Calculated properties

We ran r²SCANh on monoclinic TlCu12In6Al5S24 (C2) and found that its calculated energy gap including spin-orbit interaction is 1.49 eV, its ρ is 4.41 g/cm^3 and its formation energy with respect to competing phases is 7 meV/atom.
When Os3IrAl5Si (P4mm) is calculated with DFT-PBEsol, the modulus of rigidity (G) is 115 GPa and the Young's modulus of elasticity is 294 GPa.
We ran r²SCAN+rVV10 on NiCoCrNbO6 (R3) and found that its maximum atomic magnetic moment μ_max is 2.48 Bohr magnetons, its magnetization is 0.46 T and its min(E_non-FM) − EFM is -45 meV per magnetic atom.
When rhombohedral yttrium thorium nitride YThN2 (R-3m) is calculated with DFT-r2SCAN, the ρ is 9.03 g/cm^3, the formation energy with respect to competing phases is 31 meV/atom, the cohesion energy is 6.73 eV per atom and the total DOS at the Fermi energy is 0.27 per eV per atom.
When the (0001) surface of LuZn3As3 (P-3m1) is calculated with DFT-r2SCAN, the surface formation energy is 0.17 J/m^2.
When orthorhombic Be2NiAl2GeO8(102) surface (Pmc2_1) is calculated with r²SCAN+U, the surface formation energy is 1.83 J/m^2.
We ran r²SCAN, against HSE06's band edges on an interstitial hydrogen atom in rhombohedral NaNbO3 (R3c) and found that its EC − ED is 0.24 eV, its acceptor ionization energy ΔEA from the valence band edge is 4.06 eV, its deepest defect level measured from the nearest band edge is 0.24 eV and its formation energy of H_i⁺ at the VBM relative to H2 gas is -2.23 eV.
We ran DFT-r2SCAN on cubic intermetallic TmRu (Pm-3m) and found that its ρ is 12.20 g/cm^3, its formation energy with respect to competing phases is -11 meV/atom and its total DOS at the Fermi energy is 0.62 per eV per atom.